Simulation summary

revPBE predicts that AlB2-type TiB2 [P6/mmm] (biaxial ε∥ = -1%, (11-20) plane) has an electronic density of states near the Fermi level (within about 0.2 eV) of 0.121 states/eV per atom.
PBE predicts that VGe2Sb [R3m] (biaxial ε∥ = +1.6%, (0001) plane) has an electronic density of states near the Fermi level (within about 0.2 eV) of 0.766 states/eV per atom and an average electron speed at the Fermi level of 2.428 10⁵ m/s.
PBEsol predicts that Co2PdNiGe4 [Pm] has an electronic density of states near the Fermi level (within about 0.2 eV) of 0.415 states/eV per atom.
LAK gives GeSi3C3Sn [Cm] (-0.5% biaxial strain in the (100) plane) an electronic density of states near the Fermi level (within about 0.2 eV) of 0.050 states/eV per atom.
LDA gives L10 NiCu [P4/mmm] (-2.4% biaxial strain parallel to (001), zero out-of-plane strain) (remark: doubtful) an electronic density of states near the Fermi level (within about 0.2 eV) of 0.985 states/eV per atom.
PBE predicts that MoAl2 [I4/mmm] has an electronic density of states near the Fermi level (within about 0.2 eV) of 0.953 states/eV per atom and an average electron speed at the Fermi level of 3.020 10⁵ m/s.
PBEsol gives ordered Hf0.25Ti0.75Si [Pm] (+2.4% uniaxial deformation along [001], cell otherwise fixed) an electronic density of states near the Fermi level (within about 0.2 eV) of 0.306 states/eV per atom, an elastic strain energy of 5.884 meV/atom and a uniaxial tensile stress (negative in compression) of 5.328 GPa.
vdW-DF-C09 gives Al2Cu [P4/mmm] an electronic density of states near the Fermi level (within about 0.2 eV) of 0.306 states/eV per atom and an average electron speed at the Fermi level of 10.17 10⁵ m/s.